| Compound | Case | Method | Remark | Result |
|---|---|---|---|---|
| O on N's site in a stack of amorphous ZrO2 between TiN(001) electrodes with 5.2 more O per nm² | in the electrode's outer plane at interface 1, at a site bonded to 5 Ti, 8.6×10¹³ per cm² | r2SCAN | one site in one model; not checked against measurements | formation energy at the electrode's Fermi level (against O2 molecules and N2 molecules) -2.62 eV |
| interstitial nitrogen in an m-HfO2(010) stack contacted on both sides by TiN(001) electrodes, with an O excess of 3.7 nm⁻² | separation of 1.7 Å from the electrode's top atomic plane facing interface 1, areal concentration 9.4×10¹³ cm⁻² | HSE06 | one site in one model; not checked against measurements | formation energy at the electrode's Fermi level (against N2 molecules) 1.41 eV |
| La-substituted Si site in an a-SiO2 stack with TaN(001) electrodes on both sides and 4.0 more O per square nanometre | 4-fold O-coordinated site in a-SiO2, 3.7 Å from the electrode's outermost plane at interface 1, 8.0×10¹³ cm⁻² | LAK | one site in one model; includes another atom's leaving its site; not checked against measurements | formation energy at the electrode's Fermi level (against double hcp La and Si) -3.24 eV |
| La_Hf in the Ru(0001)/a-HfO2/Ru(0001) stack | 7-fold O-coordinated site in a-HfO2, 9.4 Å from the electrode's outermost plane at interface 2, 10.5×10¹³ cm⁻² | LAK | one site in one model; includes a wider rearrangement of the stack; far spins add noise; not checked against measurements | formation energy at the electrode's Fermi level (against double hcp La and hcp Hf) -0.50 eV |
| Si on Zr's site in a stack of orthorhombic Hf0.5Zr0.5O2 between TiN(111) electrodes with 5.6 more O per nm² | 3.2 Å from the electrode's outer plane at interface 2, in the orthorhombic Hf0.5Zr0.5O2, at a site bonded to 6 O, 6.3×10¹³ per cm² | HSE06 | one site in one model; run without spin; a hybrid's energy for a metal is a doubtful reference; not checked against measurements | formation energy at the electrode's Fermi level (against Si and hcp Zr) 2.37 eV |
| N on O's site in a stack of amorphous HfO2 between W(110) electrodes with 6.2 more O per nm² | 9.4 Å from the electrode's outer plane at interface 1, in the amorphous HfO2, at a site bonded to 4 Hf, 8.8×10¹³ per cm² | HSE06 | one site in one model; includes a wider rearrangement of the stack; not checked against measurements | formation energy at the electrode's Fermi level (against N2 molecules and O2 molecules) 2.75 eV |
| an O vacancy in a stack of orthorhombic Hf0.5Zr0.5O2 between W(001) electrodes with 6.0 more O per nm² | 1.4 Å from the electrode's outer plane at interface 2, at a site bonded to 1 Hf + 2 W, 7.5×10¹³ per cm² | LAK | one site in one model; the defect moves or rebonds away from this site; includes another atom's leaving its site; not checked against measurements | formation energy at the electrode's Fermi level (against O2 molecules) 3.95 eV; scavenging energy to move this site's O into the electrode (negative if favourable) (between the electrode's inner atoms) 4.25 eV; energy to move this site's O to the nearer interface (negative if favourable) 1.05 eV |
| interstitial C in a heterostructure of monoclinic HfO2(001) between Ti3AlC(001) electrodes | 7.5×10¹³ cm⁻² in the outer plane of the electrode at interface 1 | r2SCAN | one site in one model; not checked against measurements | formation energy at the electrode's Fermi level (against graphite) -1.22 eV |
| Al on Si's site in a stack of amorphous SiO2 between W(110) electrodes with 1.8 more O per nm² | 3.0 Å from the electrode's outer plane at interface 1, in the amorphous SiO2, at a site bonded to 4 O, 8.8×10¹³ per cm² | LAK | one site in one model; includes another atom's leaving its site; includes a wider rearrangement of the stack; not checked against measurements | formation energy at the electrode's Fermi level (against fcc Al and Si) -2.25 eV |
| N_O substitution in the Mo(110)/amorphous SiO2/Mo(110) sandwich containing 1.8 extra O per nm² | 2-fold Si-coordinated site in a-SiO2, 8.9 Å from the electrode's outermost plane at interface 1, 8.9×10¹³ cm⁻² | LAK | one site in one model; includes a wider rearrangement of the stack; a lone defect's would differ; not checked against measurements | formation energy at the electrode's Fermi level (against N2 molecules and O2 molecules) 4.38 eV |
| Y occupying one Hf site in a monoclinic HfO2(010) stack with Mo(110) top and bottom electrodes and extra O at an areal density of 5.6 nm⁻² | interface 1, m-HfO2 side, 3.0 Å from the electrode's surface plane, site bonded to 7 O, 9.4×10¹³ /cm² | r2SCAN | one site in one model; includes another atom's leaving its site; not checked against measurements | formation energy at the electrode's Fermi level (against hcp Y and hcp Hf) -0.13 eV |
| Cl_O in the Ru(0001)/a-Al2O3/Ru(0001) stack | 2.0 angstrom from the electrode's outer atomic plane at interface no. 1, bonding partners 2 Al and 1 Ru, 10.5×10¹³ per square centimetre | PBEsol | one site in one model; the defect moves or rebonds away from this site; not checked against measurements | formation energy at the electrode's Fermi level (against Cl2 molecules and O2 molecules) 1.20 eV |
| interstitial H in a stack of amorphous SiO2 between Ru(0001) electrodes with 1.1 more O per nm² | 3.2 angstrom beneath interface no. 2 within the electrode, 10.5×10¹³ per square centimetre | PBEsol | one site in one model; not checked against measurements | formation energy at the electrode's Fermi level (against H2 molecules) 0.08 eV |
| N vacancy in an O-enriched stack of amorphous Al2O3 between TaN(001) electrodes, 4.8 extra O per nm² | 4.4 angstrom beneath interface no. 1 within the electrode, bonding partners 6 Ta, 8.0×10¹³ per square centimetre | LAK | one site in one model; not checked against measurements | formation energy at the electrode's Fermi level (against N2 molecules) -0.44 eV |
| Cl substituting for O in a TaC(001)/monoclinic HfO2(001)/TaC(001) stack | 2.3 angstrom from the electrode's outer atomic plane at interface no. 1, bonding partners 2 Hf and 1 Ta, 7.5×10¹³ per square centimetre | HSE06 | one site in one model; not checked against measurements | formation energy at the electrode's Fermi level (against Cl2 molecules and O2 molecules) 3.45 eV |
| interstitial O in a stack of amorphous HfO2 between TaN(001) electrodes with 4.8 more O per nm² | 2.2 Å from the electrode's outer plane at interface 1, 8.0×10¹³ per cm² | PBEsol | one site in one model; not checked against measurements | formation energy at the electrode's Fermi level (against O2 molecules) -3.22 eV |
| F_O substitution in the W(110)/amorphous Al2O3/W(110) sandwich containing 6.2 extra O per nm² | 3-fold Al-coordinated site in a-Al2O3, 8.6 Å from the electrode's outermost plane at interface 1, 8.8×10¹³ cm⁻² | r2SCAN | one site in one model; a lone defect's would differ; not checked against measurements | formation energy at the electrode's Fermi level (against F2 molecules and O2 molecules) 0.89 eV |
| H_O in the Mo(110)/a-Al2O3/Mo(110) stack | 3-fold Al-coordinated site in a-Al2O3, 8.8 Å from the electrode's outermost plane at interface 1, 8.9×10¹³ cm⁻² | HSE06 | one site in one model; the defect moves or rebonds away from this site; includes a wider rearrangement of the stack; a lone defect's would differ; not checked against measurements | formation energy at the electrode's Fermi level (against H2 molecules and O2 molecules) 4.08 eV |
| interstitial O in a stack of amorphous Al2O3 between Pt(111) electrodes | 1.2 Å from the electrode's outer plane at interface 1, 9.9×10¹³ per cm² | PBEsol | one site in one model; not checked against measurements | formation energy at the electrode's Fermi level (against O2 molecules) -0.97 eV |
| an O vacancy in a stack of amorphous ZrO2 between Pt(111) electrodes | 3.9 Å from the electrode's outer plane at interface 1, in the amorphous ZrO2, at a site bonded to 3 Zr, 9.9×10¹³ per cm² | HSE06 | one site in one model; includes another atom's leaving its site; includes a wider rearrangement of the stack; run without spin; not checked against measurements | formation energy at the electrode's Fermi level (against O2 molecules) 1.68 eV; scavenging energy to move this site's O into the electrode (negative if favourable) (between the electrode's inner atoms) 2.57 eV; energy to move this site's O to the nearer interface (negative if favourable) 0.29 eV |
| interstitial H in a stack of amorphous HfO2 and amorphous SiO2 between TiN(001) electrodes with 1.7 more O per nm² | 3.2 Å inside the electrode from interface 1 (with the amorphous HfO2), 8.6×10¹³ per cm² | LAK | one site in one model; not checked against measurements | formation energy at the electrode's Fermi level (against H2 molecules) 2.40 eV |
| interstitial O in a stack of amorphous Al2O3 sandwiched between TiN(001) electrodes | separation of 2.0 Å from the electrode's top atomic plane facing interface 2, areal concentration 8.6×10¹³ cm⁻² | LAK | one site in one model; includes a wider rearrangement of the stack; not checked against measurements | formation energy at the electrode's Fermi level (against O2 molecules) -4.68 eV |
| interstitial-type H defect in an electrode/dielectric/electrode stack of Pt(111) and amorphous HfO2 | 8.9 Å from the electrode's outer plane at interface 1, in the amorphous HfO2, 9.9×10¹³ per cm² | LAK | one site in one model; includes a wider rearrangement of the stack; run without spin; only one void was searched; not checked against measurements | formation energy at the electrode's Fermi level (against H2 molecules) -0.61 eV |